Computed values

According to rMS-RPBEl, trigonal AuGaP2Se6 [#163] has a calculated bandgap energy of 0.36 eV.
According to GW (G₀W₀@r2SCAN), monoclinic Ga2SSe2 [#12] (constrained to the Sc2SSe2 lattice) has a calculated direct band gap of 1.373 eV.
According to PBEsol, monoclinic Al2SSe2 [#9] has a V/N of 23.6 Å³ per atom.
At the PET-OMAD-S+D3(BJ) (machine-learned potential) level, rhombohedral Cd3Zn2Se4Te [#160] shows a B_0 of 56 GPa.
According to PBEsol, trigonal TaNb2MoCo8 [#156] has a B_0 of 257 GPa.
According to r2SCAN, monoclinic Ca2Co3PdGe2P2 [#5] has a ρ of 6.012 g/cm³, an average nearest-neighbor distance of 2.406 Å, a cell length a of 5.660 Å, a unit-cell parameter b of 9.837 Å, a lattice parameter c of 5.661 Å and a lattice angle β of the conventional cell of 90.47 deg.
At the r2SCAN level, RePd5Sn [P4/mmm] shows a ρ of 11.94 g/cm³, an average nearest-neighbor distance of 2.735 Å, a lattice parameter c of 7.700 Å and an average Sn-site bond length (8 nearest neighbors) of 2.734 Å.
At the r2SCAN+D3(BJ) level, C4H5N2O3P [P21/c] (at 2 GPa) shows a conduction-band effective mass of 2.20 m_0.